Calculated properties

an O vacancy in amorphous In-Ga-Zn oxide (In:Ga:Zn = 1:1:2), mean over 5 sites with 2 In + 2 Zn around the O site by HSE (remark: a learned potential made the glass; not checked against measurements; the RPA puts such levels lower in energy; some of its traps are shallow in r2SCAN, and may ionise in a larger cell) → (+2/0) charge transition level below the conduction band minimum, after any downhill hop in each charge state 0.23 eV
tetragonal perovskite TiBaO3, aluminum substituting for barium by HSE (remark: the perfect host is probably unstable at 0 K; the host's gap is unsure; this method missed its lab check) → charge-state transition level (+/0) under the CBM 0.00 eV